DFT results

Y4AgInO (space group Cmcm)
functional: r²SCAN
permittivity at 633 nm (ε1): -2.3
permittivity at 633 nm (ε2): 18